Computed values

PBEsol predicts that Si: silicon with 1 N and 2 O added, and 2 Si removed, in charge state −1, structure 30a18e has an energy from the start of -0.42 eV.